Simulation summary

* PdNiGe (P4/nmm, No. 129): DFT-r2SCAN relative energy of the half-Heusler phase 210 meV per atom
* RhNiAs (P4/nmm, No. 129): DFT-r2SCAN relative energy of the half-Heusler phase -76 meV per atom
* BiZnRb (P6_3/mmc, No. 194): r2SCAN+rVV10 relative energy of the half-Heusler phase 295 meV per atom
* BeLiAs (P4/nmm, No. 129): r2SCAN+rVV10 relative energy of the half-Heusler phase 65 meV per atom